Calculated properties

Within PET-OMAD-S (machine-learned potential), the (010) surface of Zn₆SSe₅ [No. 8] (18.1 Å film) is found to have a surface formation energy of 0.39 J/m².

The (001) surface of orthorhombic dicobalt phosphide (13.1 Å film) was studied in PBE (remark: doubtful: it includes the strain energy of another functional's geometry), where its surface formation energy equals 1.94 J/m².

Within LDA, the (0001) surface of Mn₃Sn [No. 194] (8.6 Å film) (remark: doubtful: it includes the strain energy of another functional's geometry) is found to have a surface formation energy of 2.27 J/m².

The (100) surface of ordered Ga₀.₂Al₀.₈P [No. 119] (7.8 Å film) was studied in BLYP+D3 (remark: doubtful: it includes the strain energy of another functional's geometry), where its surface formation energy equals 1.09 J/m².

The (111) surface of vacancy-ordered double perovskite cesium hexachlorotellurate(IV) (18.1 Å film) was studied in revTPSS (remark: doubtful: it includes the strain energy of another functional's geometry), where its surface formation energy equals 0.04 J/m².

Within LDA, the (010) surface of thenardite (disodium sulfate) [No. 70] (4.8 Å film) is found to have a surface formation energy of 0.40 J/m².

Within PBE, the (010) surface of MnP-type palladium monosilicide (8.7 Å film) is found to have a surface formation energy of 1.31 J/m².

Within PW91, the (010) surface of MoAl2 [Cmmm] (6.1 Å film) (remark: doubtful: it includes the strain energy of another functional's geometry) is found to have a surface formation energy of 1.81 J/m².

The (010) surface of Ca₆AuMg [No. 12] (8.7 Å film) was studied in PBE, where its surface formation energy equals 0.36 J/m².

Within PBEsol, the (001) surface of trirutile-type lithium hexafluorotitanate (8.9 Å film) is found to have a surface formation energy of 0.24 J/m².

Within r2SCAN, the (100) surface of HfWO₄ [No. 31] (9.1 Å film) (remark: doubtful: the cells may differ in a second way, such as a distortion that only some of them made, so their differences needn't come from the stated change) is found to have a surface formation energy of 1.13 J/m².

The (110) surface of RuIrZnSn [No. 99] (6.6 Å film) was studied in PBEsol, where its surface formation energy equals 1.56 J/m².

The (100) surface of MgZn4S5 [I-4] (12.8 Å film) was studied in PBEsol+D3 (remark: doubtful: it includes the strain energy of another functional's geometry), where its surface formation energy equals 1.32 J/m².

The (001) surface of elemental silicon-II (8.6 Å film) was studied in PBEsol, where its surface formation energy equals 1.22 J/m². In the lab, Si (Fd-3m) shows a surface energy of 1.24 J/m² (single crystal, solid-vapour).

Within LDA, the (110) surface of B2 AuMg [No. 221] (18.4 Å film) (remark: doubtful: it includes the strain energy of another functional's geometry) is found to have a surface formation energy of 1.06 J/m².

The (101̄0) surface of Ta₂NbC₃ [No. 164] (10.9 Å film) was studied in PET-OMat-S (machine-learned potential), where its surface formation energy equals 3.04 J/m².